gas-phase reaction Si(OCH3)3(CH2CH2CH3) + SiF(OH)(OSiH3)2 → Si(OCH3)2(CH2CH2CH3)(OSiF(OSiH3)2) + CH3OH, second reactant: a molecular model of a silanol beside a fluoride; surface modeled: silica by transition-state theory with Eckart tunneling on ωB97M-V//ωB97X-D3(BJ) (remark: not checked against measurements) -> log10 of the per-collision reaction probability at 100 °C in the high-pressure limit -17.0, log10 of the per-collision reaction probability at 200 °C in the high-pressure limit -15.4, log10 of the per-collision reaction probability at 300 °C in the high-pressure limit -14.3, log10 of the per-collision reaction probability at 400 °C in the high-pressure limit -13.4
clean Si(100)-p(2×2) surface with asymmetric dimers, C atom (bonded to O and Mo; C-O 1.14 Å, C-Mo 2.11 Å; one of 2 alike) of intact adsorbed Mo(CO)6, adsorbed at a surface density of 0.85 × 10¹⁴ per cm² by HSE06 ΔSCF on r²SCAN+rVV10 geometries (remark: not checked against measurements; at best metastable, as a reacted form is lower; less sure, as electrons probably drifted into a level that the hole pulls down) -> core-level C 1s binding-energy shift (relative to C bonded to O and Mo in gaseous hexacarbonylmolybdenum) -0.92 eV
Ru on Mo's site beside a vacancy of S in free-standing monolayer 2H-MoS2 by HSE06 (remark: may be a broken-symmetry spin state; such sites, shapes and spins missed their lab check) -> total magnetic moment (spin only) in charge state 0 0.0 μB
reaction HI* → H* + I* on Si-terminated HfSi(210) (axes b < c < a) by optB88-vdW//rev-vdW-DF2 (remark: not checked against measurements) -> energy change of the surface reaction, each species adsorbed on its own -1.35 eV
tungsten (space group Pm-3n, no. 223), vacancy-trapped oxygen, lowest-energy W site by r2SCAN (remark: not checked against measurements) -> log₁₀(N_vac/N_host) for a trapped O fraction of 0.5 at T = 100 °C -24.1, log₁₀(N_vac/N_host) for a trapped O fraction of 0.5 at T = 400 °C -13.6, log₁₀(N_vac/N_host) for a trapped O fraction of 0.5 at T = 800 °C -8.7
non-crystalline In–Ga–Zn oxide with [In]:[Ga]:[Zn] = 2:1:1, In atom (bonded to 6 O; 2.79 Å from the defect) at interstitial H (charge +1; as a hydroxyl; nearest metals In at 2.6 Å, In at 2.8 Å, Ga at 2.8 Å, In at 2.9 Å and Ga at 3.1 Å) by LAK on r²SCAN geometries (remark: such values missed their lab check, which had only other elements; a learned potential made the glass) -> ¹¹⁵In C_Q 130 MHz
gaseous AsOCl2⁺, singlet, cation of: dichlorooxoarsenic by ωB97X-D3(BJ) -> Hirshfeld charge on As 0.77 e, Hirshfeld charge on O -0.19 e, Hirshfeld charge per Cl atom 0.21 e
gas-phase reaction of RhCl(CO) with SiH2Cl2 giving the oxidative-addition product Rh(SiH2Cl)Cl2(CO) by PW6B95-D3(BJ)//ωB97X-D3(BJ) (remark: the same calculation in ωB97M-V missed its lab check on activation energies; a lower saddle may exist) -> enthalpy of the singlet transition state for step 2 of 2 relative to the separated reactants at 298 K -70.1 kJ mol⁻¹
Cu(100), with half a layer of Cl in fourfold hollows (c(2×2)), recoil ejection of Cl from the surface, momentum imparted along the outward normal to the topmost atom, Cl, held to the surface by 4 Cl-Cu bonds, 1.01 nm² surface cell at 0 K by RPBE on r²SCAN geometries (remark: the same calculation in r2SCAN missed its lab check on differences between elements' cohesive energies) -> vertical dissociation energy for removing a neutral chlorine atom at fixed geometry 2.72 eV
bare Ru(0001) versus methylated amorphous SiO2 (a model of SiOCH), with 2.8 Si-CH3 and 1.4 OH per nm², initial uptake of tricarbonyl(trimethylenemethane)ruthenium after the inhibitor 1,3-dimethylimidazol-2-ylidene (100 Pa; a full layer wherever it stays), precursor at 10 Pa by transition-state theory on rev-vdW-DF2//r²SCAN+rVV10 (no better than guessing on published processes) (remark: this method missed its lab check on sticking probabilities; first steps on ideal surfaces, not a film's selectivity; one patch of a glass that a learned potential made; the limits are for a further step that takes 1 s or no time; the slab may have a lower form; this approach missed its lab check on selectivity; uptake on Ru(0001) may be too low; uptake on SiOCH may be too low) -> lower limit of log10 of the uptake-rate ratio Ru(0001)/SiOCH at 250 °C -31.7, lower limit of log10 of the uptake-rate ratio Ru(0001)/SiOCH at 350 °C -26.7, upper limit of log10(R_Ru(0001)/R_SiOCH) for uptake at 250 °C -29.3, upper limit of log10(R_Ru(0001)/R_SiOCH) for uptake at 350 °C -22.5
monoclinic HfO2 (space group P21/c), vacancy of Hf, charge -3, spin 1/2, about C1 symmetry, nucleus: Hf with 7 O at 2.06 to 2.22 Å, 3.17 Å from the atom with the most spin by HSE06 (remark: this charge is never the stable one; the isotropic part lacks core polarization) -> principal component of A(¹⁷⁷Hf) with the smallest absolute value -3.38 MHz, intermediate-magnitude principal value of the ¹⁷⁷Hf hyperfine tensor -3.43 MHz, largest-magnitude principal value of the ¹⁷⁷Hf hyperfine tensor -3.78 MHz
molybdenum phosphide (space group P-6m2, no. 187), Ru impurity, chemical-potential range limited by precipitation of the pure elements or by vacancies forming spontaneously, without other compounds as competing phases by PBEsol on r²SCAN geometries (remark: not checked against measurements) -> equilibrium activation energy for diffusion by the interstitial mechanism, relative to its most stable site (Mo-rich limit) 6.27 eV, equilibrium activation energy for diffusion by the interstitial mechanism, relative to its most stable site (P-rich limit) 7.80 eV
AlN(0001), with NH2 on three in four of the top Al atoms and NH3 on the rest, carrying the product of N-H* + Ru(EtCp)2 → N-Ru(EtCp)* + EtCpH, H2 adsorbed, surface cell area 1.00 nm² by transition-state theory on rev-vdW-DF2//r²SCAN+rVV10 (remark: not checked against measurements; the polar slab has an unscreened field; the precursor's own reaction is doubtful; the reference surface relaxed to a lower form) -> 150 °C rate constant for desorption as the intact molecule, as log10(k/s⁻¹) 12.5, 250 °C rate constant for desorption as the intact molecule, as log10(k/s⁻¹) 12.5, 350 °C rate constant for desorption as the intact molecule, as log10(k/s⁻¹) 12.5, 450 °C rate constant for desorption as the intact molecule, as log10(k/s⁻¹) 12.4
amorphous InGaZnO4 of low density (5.53 g/cm³), In atom (neighbours O at 2.11, 2.11, 2.22, 2.23 and 2.26 Å; nearest metal Ga at 2.95 Å; 2.41 Å from the defect) at an O vacancy (charge +1; the missing O was bonded to 2 In and 1 Ga; nearest metals Ga at 1.8 Å, In at 2.4 Å, In at 3.0 Å, Zn at 3.1 Å and In at 3.4 Å) by LAK on r²SCAN geometries (remark: a learned potential made the glass; it may ionize in a larger cell; this form is never the stable one in HSE06) -> l = 0 component of the spin population in the atom's PAW augmentation sphere 0.006 electrons, p-electron spin moment of the atom within its PAW sphere 0.001 electrons, spin-up minus spin-down d occupation in the atom's PAW sphere 0.002 electrons
α-aluminium oxide, Li_i, charge state +1, free-carrier scattering neglected, directionally averaged by PBEsol (partly with r²SCAN force constants) + T-matrix and Boltzmann transport (remark: the same calculation in r2SCAN missed its lab check on dopants that give free carriers; the defect's scattering is probably a little low) -> lattice thermal conductivity at 300 K for a defect concentration of 1 × 10¹⁷ cm⁻³ 36.5 W/m·K, lattice thermal conductivity (LTC) with 1 × 10^18 defects/cm^3 at T = 300 K 36.4 W/m·K, lattice thermal conductivity κ_l (300 K, 1e19 defects/cm³) 36.1 W/m·K, phonon thermal conductivity at 300 K and a defect density of 1 × 10²⁰ cm⁻³ 33.6 W/m·K, k_L (300 K, defect conc. 1e21 cm⁻³) 24.8 W/m·K
CH3C* dissociation to CH2C* + H* on the CoAl(110) surface exposing both Al and Co by RPBE//rev-vdW-DF2 -> E_TS − E_IS, with the adsorbed reactant as initial state 0.83 eV
β-Si3N4(0001) surface with 6.0 NH2 groups and 6.0 NH groups per nm², etch step (*N)2(*NH)Si(OH) + HCOOH(g) → (*N)(*NH)Si(OCHO)(OH) + *NH (HCOOH breaking the Si-N back bond (to *N)), cell area 1.50 nm² by transition-state theory on rev-vdW-DF2//r²SCAN+rVV10 (remark: r2SCAN+rVV10 missed its lab check on barriers; a higher saddle may lie on the way) -> log10 of the reaction rate per free site in s⁻¹ from the gas phase at 1 Torr and 25 °C -17.8, log10 of the reaction rate per free site in s⁻¹ from the gas phase at 1 Torr and 250 °C -9.8, log10 of the reaction rate per free site in s⁻¹ from the gas phase at 1 Torr and 600 °C -5.4, log base 10 of the per-second reaction rate constant of the adsorbed species at 25 °C -16.9, log base 10 of the per-second reaction rate constant of the adsorbed species at 250 °C -4.4, log base 10 of the per-second reaction rate constant of the adsorbed species at 600 °C 2.3
SiCl3CH3/NbSi2(10-12) (Si-terminated) by detailed balance with unit sticking on r²SCAN+rVV10//rev-vdW-DF2 (remark: the same calculation in rev-vdW-DF2 missed its lab check on binding energies) -> log10 k_des(200 °C) in s⁻¹ 12.1, log10 k_des(300 °C) in s⁻¹ 12.7, log10 k_des(400 °C) in s⁻¹ 13.1
reaction Ru(C2H5)Cp(CO)2* → Ru(C2H4)Cp(CO)2* + H* on Ru(0001) precovered with 7.5 NH per nm², supercell area of 1.59 nm² by RPBE//rev-vdW-DF2 (remark: the reactant is unbound in this method, so this means little) -> E_TS − E_IS, with the adsorbed reactant as initial state 1.27 eV
MoOBr(ads) → MoO(ads) + Br(ads) on the Mo(111) surface by rev-vdW-DF2 (remark: this method puts whole depositions too far uphill) -> energy change of the surface reaction, each species adsorbed on its own -0.07 eV
wurtzite Al0.75Sc0.25N with Hf on 6.25% of the cation sites and compensating vacancies on 2.08% of the cation sites, stress-free, one quasi-random Al32Sc12Hf3N48 cell, single domain by r²SCAN+rVV10 (remark: not checked against measurements) -> C11 306 GPa, C12 154 GPa, C13 128 GPa, C33 219 GPa, C44 107 GPa
freestanding (001)-oriented ZrO2 thin film 6 cation layers thick, cut from the ferroelectric orthorhombic Pca2_1 phase, polar along c, each face carrying 4 H2O per 27 Å² cell, with 1 H⁺ fewer on the positive face and 1 more on the negative face by HSE06 on r²SCAN+rVV10 geometries (remark: not checked against measurements) -> surface energy γ (mean of both faces, relative to the crystal and free H2O at 0 K) -0.7 J/m^2, excess energy over the bulk monoclinic (P21/c) polymorph and free H2O molecules at 0 K -138.6 meV per cation, energy of the uncleaved crystal above the bulk monoclinic phase (space group P21/c) 62.7 meV per cation
methyl-functionalized amorphous SiO2 (model of SiOCH) with 2.8 Si-CH3/nm² and 1.4 OH/nm², reaction [C4H11O3Si]* + Ru(tmm)(CO)3 → [C4H11O3Si]Ru(tmm)(CO)2* + CO (Ru(tmm)(CO)3 = tricarbonyl(trimethylenemethane)ruthenium) at a full inhibitor layer of butyltrihydroxysilane (bound by Si(nBu)(OH)3 → SiC4H11O3* + H*; 2.8 per nm²), less one molecule per cell,, surface cell area 1.45 nm² by rev-vdW-DF2//r²SCAN+rVV10 (remark: not checked against measurements; an unconfirmed saddle; one patch of a glass that a learned potential made; the slab may have a lower form) -> ΔE‡ relative to the separated reactants 1.26 eV, barrier height measured from the adsorbed state 1.94 eV
aqueous conversion of [Ca(C2H6O7P2)(H2O)5] (capped trigonal prismatic, singlet, ligand bound by 2 phosphoryl O, protonated at alcohol O and phosphoryl O ×2) to [Ca(C2H6O7P2)(H2O)6] (dodecahedral, singlet, ligand bound by 2 phosphoryl O, protonated at alcohol O and phosphoryl O ×2), balanced by liquid water; ligand, in any protonation state: 1-hydroxyethane-1,1-diphosphonate by LC-ωPBE-D3(BJ)/SMD//B3LYP-D4 with no outer waters (remark: not checked against measurements) -> ΔG⦵ at 25 °C 8.2 kJ mol⁻¹
reaction Ni(iPr-dad)2(g) + Al(C2H5)3(g) → NiAl(s) + 4 CH3CCH(g) + 3 C2H4(g) + 4 HCN(g) + 15/2 H2(g), iPr-dad: 1,4-diisopropyl-1,4-diazabutadiene by r²SCAN+rVV10//rev-vdW-DF2 (remark: this method missed its lab check, putting depositions too far uphill) -> electronic energy of reaction 19.33 eV, free energy of reaction, ΔG_r, at 200 °C and a partial pressure of 1 bar for each gas 5.13 eV, free energy of reaction, ΔG_r, at 300 °C and a partial pressure of 1 bar for each gas 2.67 eV, free energy of reaction, ΔG_r, at 400 °C and a partial pressure of 1 bar for each gas 0.21 eV
o-ZrO2 (Pca2₁, polar) with 3.12% of O sites vacant and uncompensated, epitaxial (111) film, +2% in-plane biaxial strain, Zr32O62 supercell, single domain, 1 = long axis, 3 = direction of P with fluorite as reference by PBEsol (remark: not checked against measurements) -> effective d33 of a film clamped by its substrate, along the film normal -0.72 pm/V
gas-phase reaction GaMe2(OEt) → GaMe2(OH) + C2H4 by ωB97M(2)//PBE0-D3(BJ) (remark: not checked against measurements) -> ΔH‡ (298 K), one step 262.9 kJ mol⁻¹
the aqueous equilibrium [Zr(OH)4(H2O)2] + H2PO2⁻ + H⁺ ⇌ [Zr(H2PO2)(OH)3(H2O)2] + H2O, ligand, in any protonation state: hypophosphite by DLPNO-CCSD(T)/CBS//B3LYP-D4 plus ωB97M-V/SMD solvation with no outer waters and a literature proton hydration energy (remark: not checked against measurements, and ωB97M-V/SMD's mean absolute error on binding constants is 8.1 log units) -> logarithm of the equilibrium constant (log_10 K) at 25 °C 14.2
beta-gallia (space group C2/m, no. 12), C_i, charge +4, Cs symmetry, local vibrational mode: the 2nd highest of 4 found about its light atoms by PBEsol at r²SCAN's lattice (remark: its lab check passed, but had no case like this; further local modes may be missing) -> harmonic vibrational wavenumber 1358 1/cm
the gas-phase dissociation SbO(OH)⁻ → Sb(OH) + O⁻ by ωB97M-V//ωB97X-D3(BJ) (remark: not checked against measurements) -> E_diss at 0 K 4.57 eV
gas-phase reaction AlMe2(O2CH) → AlMe2 + O2CH by a collision-limit estimate on r²SCAN-D4//PBE0-D3(BJ) (remark: not checked against measurements) -> log10 of an upper bound on the high-pressure rate constant in s⁻¹ at 200 °C -39.8, log10 of an upper bound on the high-pressure rate constant in s⁻¹ at 300 °C -29.4, log10 of an upper bound on the high-pressure rate constant in s⁻¹ at 400 °C -22.2
B4 zinc(II) oxide, nearest-neighbor In_Zn–V_Zn pair, charge +1, spin 1, about Cs symmetry, nucleus: O with 3 Zn at 1.91 to 1.94 Å, 3.56 Å from the atom with the most spin by HSE06 -> ¹⁷O isotropic hyperfine coupling constant -2.16 MHz, ¹⁷O anisotropic hfi parameter (A∥ − a)/2 -1.83 MHz, ¹⁷O quadrupole coupling constant 3.25 MHz, quadrupolar asymmetry parameter η_Q 0.03, site spin magnetisation (Voronoi-cell integration) 0.022 electrons, local s-channel spin population (PAW-sphere projection) 0.001 electrons